Calculated properties

The (100) surface of KNa2P (space group Pmmn) (14.7 Å film) was studied in HSE06, where its electron affinity equals 2.8 eV.